Computed values

O<sub>4</sub>SnZr (space group Pmm2, #25) by LAK (remark: doubtful: it includes the strain energy of another functional's geometry) → energy difference ΔE with respect to the I41md ordered configuration -10.96 meV/atom